Crystal, Symmetry, Case, Theory, Remark, Result
ruthenium thallium fluoride RuTlF₆, #166, "(11-20) surface plane, film thickness 15.5 Å", HISS, -, magnetization M 0.38 Bohr magnetons per atom
ordered Ta₂W₀.₅Mo₀.₅(1 1 0) surface, #123, film thickness 6.8 Å, HSE06, -, work function Φ 4.82 eV
As₂GeTe₄, #166, "Bi substitutional on As, x_Bi = 12.5%", LDA, -, calculated largest gap near EF 0.245 eV; calculated energy gap between occupied and unoccupied states 0.245 eV
Fe-Co-Ni compound FeCo₄Ni, #156, "(11-20) surface plane, film thickness 6.1 Å", PBEsol, -, electronic DOS in a window of about ±0.2 eV centered on the Fermi energy 1.161 states/eV per atom; spin polarisation in the vicinity of the Fermi level -68.86 %; highest spin magnetic moment among all atomic sites 2.920 μ_B
NiAs-type AlP, #194, "Ni substitutional on Al, 1 in every 18 substituted", r2SCAN, -, ΔE_sub 0.96 eV
Co-Pt-Cu compound CoPtCu₅, #8, -, EAM (force field), -, mean atomic volume 12.0 Å³ per atom
strontium gold gallium germanide Sr₂AuGa₄Ge₃, #115, -, optPBE-vdW, -, electronic DOS in a window of about ±0.4 eV centered on the Fermi energy 0.312 states/eV per atom
In₄PoRb₄Te₃, #8, -, BEEF-vdW, doubtful: it includes the strain energy of another functional's geometry, enthalpy of formation -0.66 eV per atom
TiSnSSe3, -, "neutral Se vacancy (site 5 of 6) in a sheet, 36-atom cell", HSE12s, -, electronic DOS in a window of about ±0.4 eV centered on the Fermi energy 0.123 states/eV per atom
Ta-Mo compound Ta₂Mo₉, #2, -, r2SCAN+SOC, doubtful: it includes the strain energy of another functional's geometry, enthalpy of formation -0.11 eV per atom
Sr3SeS2, P-3m1, -, HSE06, -, calculated energy gap 3.21 eV
titanium rhodium phosphide TiRhP, #189, "(10-10) surface plane, film thickness 16.2 Å", HSEsol, doubtful: it includes the strain energy of another functional's geometry, surface energy σ 2.72 J m-2
Si2Se, Cmcm, "sheet, 2 layers", r2SCAN, -, EA 4.64 eV
V-Fe-Al compound VFe₄Al₃, #123, "Sn substitutional on Al (site 2 of 2), 1 in every 12 substituted", optB86b-vdW, doubtful, total spin magnetic moment of the cell 4.432 μ_B
Ni-Cu-Sn compound Ni₂CuSn₄, #166, -, r2SCAN, -, unit-cell edge length a 4.177 Å; lattice parameter c 25.90 Å; volumetric mass density 8.347 g/cm3; mean distance to the closest neighbouring atom 2.574 Å; shortest nearest-neighbor distance 2.496 Å
Ru-Pt-Ni compound Ru₃Pt₂Ni, #8, "(0 1 0) surface plane, film thickness 5.4 Å", r2SCAN, -, magnetization M 0.60 Bohr magnetons per atom
RbAu2PSe4, I222, -, PBEsol, -, calculated energy gap 0.78 eV
BrSbSr₂, #141, -, PBEsol, -, enthalpy of formation -1.55 eV per atom
Y-Cu-Zn compound Y₃Cu₂Zn₄, -, "slab model of the (001) surface, thickness t ≈ 8 Å (ordered-cell indices), La substitution at the outermost Y sites", HSE12s, -, electronic DOS in a window of about ±0.2 eV centered on the Fermi energy 0.853 states/eV per atom
Li2SrAsH, Cmcm, "neutral Sr vacancy, 40-atom cell", r2SCAN, "doubtful: the moment doesn't fit the electron count, so bands are partly filled on this k-mesh", total spin magnetic moment of the cell 0.670 μ_B; highest spin magnetic moment among all atomic sites 0.067 μ_B
Ca-Sc-Pd compound Ca₂ScPd₃, -, "slab model of the (101) surface, thickness t ≈ 10 Å (ordered-cell indices), Li substitution at the outermost Ca sites", MVS, -, electronic DOS in a window of about ±0.2 eV centered on the Fermi energy 0.501 states/eV per atom
CaGe₂PtSi, #107, "La substitutional on Ca, x_La = 20%", HSE06, -, electronic DOS in a window of about ±0.4 eV centered on the Fermi energy 0.262 states/eV per atom
Pd-Al compound PdAl₂, #225, "Sn substitutional on Pd, 1 in every 16 substituted", r2SCAN, doubtful, electronic DOS in a window of about ±0.4 eV centered on the Fermi energy 0.326 states/eV per atom
barium lanthanum platinum boride BaLaPt₈B₂, #191, "neutral B monovacancy, 36-atom supercell, elemental reference states", r2SCAN, -, defect formation energy 1.00 eV